According to r²SCAN+rVV10, SnSiTe3 [P-31m] has a V/N of 31.5 Å³/atom.
According to r2SCAN, Pt3Fe2 [Fdd2] has a ρ of 16.00 g cm⁻³, an E_compound − E_competing phases of 86 meV/atom, a cohesive energy per atom of 5.51 eV/atom and a total density of states (TDOS) at EF of 0.65 per eV per atom.
According to r²SCAN+rVV10, ScSbS3 [P21/m] has an elastic shear modulus of 19 GPa and an E of 49 GPa.
At the r²SCAN+rVV10 level, 2H-molybdenum diselenide shows a B0 of 50 GPa. In the lab, it shows a bulk modulus of 45.7 GPa.
At the r²SCAN+U level, FeO (iron(II) oxide) [C2/c] shows an enthalpy of formation of -1.43 eV/atom. In experiments on FeO (wüstite, Fm-3m), the formation enthalpy is -272 kJ/mol (298.15 K, actual composition about Fe0.95O).
At the r2SCAN level, AlTh2C2 [I4/mmm] shows a magnetic moment of 0.00 Bohr magnetons per atom.
According to r2SCAN, Li2Cr2O7 (lithium dichromate) [C2/c] has a V/N of 12.9 Å³/atom.
According to r2SCAN, LaCo2Ge2 [I4/mmm] has a max. atomic moment of 1.15 Bohr magnetons, a spontaneous magnetization of 0.00 T, an unsigned degree of spin polarisation at EF of 0.00 % and an energy gain of the FM state over the most stable alternative spin configuration of -25 meV per magnetic atom.
At the r2SCAN level, the (11-2) surface of SrPd3P2 [C2/m] shows a workfunction of 3.76 eV.
According to r²SCAN+U, FeSbO3 [Pnma] has a max. atomic moment of 3.95 Bohr magnetons, a spontaneous magnetization of 0.00 T and an energy gain of the FM state over the most stable alternative spin configuration of -140 meV per magnetic atom.
At the GW (G0W0 from r²SCAN) level, Zn2As2O7 (zinc pyroarsenate) [Fd-3m] shows a calculated bandgap of 3.34 eV.
At the r2SCAN level, CaNaBr3 [R-3] shows a V/N of 31.3 Å³/atom.
At the r2SCAN level, Cr2ThSi2 [I4/mmm] shows a magnetic moment of 0.00 Bohr magnetons per atom.
According to HSE06, MoYB4 [Pbam] has a calculated smallest valence-to-conduction band separation at the same k-point of 0.64 eV. Experiment gives it a band gap of 0.28 eV (resistivity vs temperature).
At the HSE06 level, RbSrBr3 [Cmcm] shows a calculated smallest valence-to-conduction band separation at the same k-point of 5.67 eV and a calculated band gap including spin-orbit coupling of 5.55 eV.
According to r2SCAN, Ba3Sr2Cl10 [R-3m] has a r2SCAN electronic dielectric constant of 2.77.
At the HSE06 level, CdCa3O4 [Cmmm] shows a calculated smallest valence-to-conduction band separation at the same k-point of 4.48 eV and a calculated band gap including spin-orbit coupling of 4.19 eV.
At the r2SCAN level, the (1 0 0) facet of GaNi3Mn [C2/c] shows a workfunction of 4.74 eV.
According to r2SCAN, 1212-type Cu2YSr2TlO7 has a V/N of 13.2 Å³/atom.
According to r2SCAN, the (1 0 -2) facet of Al11Mn4 [P-1] has a surface formation energy of 1.54 J/m2.
At the r2SCAN level, the (103) surface of ScFe2Si2 [I4/mmm] shows a surface formation energy of 1.71 J/m2.
According to PBEsol+DMFT at 600 K with a fixed double counting, paramagnetic, Ni16Cr6Si7 G phase has a DMFT spectral gap in the paramagnetic state of 0.0 eV, a maximum root-mean-square z component of the instantaneous local moment in DMFT of 4.13 Bohr magnetons and a largest long-lived local moment along one axis in paramagnetic DMFT of 3.98 Bohr magnetons.
At the r2SCAN level, Gd3MnO7 [Cmcm] shows a magnetic moment of 2.09 Bohr magnetons per atom.
According to diffusion Monte Carlo on cohesion (with LDA's fixed nodes), SrTe3O8 [P42/m] has a cohesive energy E_coh from diffusion quantum Monte Carlo of 3.90 eV/atom.
According to r²SCAN+DMFT at 600 K with a fixed double counting, Al8Fe4Ca [I4/mmm] has a DMFT magnetic-ion character of the band-edge states (lesser of the two edge values, 0 if there is no gap or a broad band defines it) of 0.00 %.
At the G0W0 with spin-orbit coupling level, SnCsSeS2 [P-1] shows a calculated bandgap of 2.90 eV.
According to r2SCAN, the (01-11) facet of Bi2O3 (bismuth oxide) [P-3m1] has a surface formation energy of 0.13 J/m2.
At the r2SCAN level, Hf6NiGa2 [P-62m] shows an enthalpy of formation of -0.42 eV/atom.
According to r2SCAN, Cr5AgS8 [P2_1/m] has a ρ of 4.06 g cm⁻³, an E_compound − E_competing phases of 22 meV/atom and a cohesive energy per atom of 4.07 eV/atom.
According to the RPA on formation and cohesion (on r²SCAN's orbitals), Sr4CaCl10 [Immm] has a RPA atomization energy per atom of 4.11 eV/atom and an E_f (RPA) of -2.82 eV/atom.
According to r²SCAN+DMFT at 600 K with a fixed double counting, paramagnetic, Rh5BaP3 [Cmcm] has a DMFT spectral gap in the paramagnetic state of 0.0 eV, a DMFT mass enhancement 1/Z of 1.11, a Sommerfeld constant per formula unit calculated within DMFT of 8.0 mJ/(mol K²), a maximum root-mean-square z component of the instantaneous local moment in DMFT of 1.18 Bohr magnetons and a largest long-lived local moment along one axis in paramagnetic DMFT of 0.07 Bohr magnetons.
According to r²SCAN+rVV10, SrSiF6 (strontium hexafluorosilicate) [R-3m] has a B0 of 78 GPa.